DFT results

InGa3AlP5 (Imm2) | GGA-PBEsol | bulk modulus: 81 GPa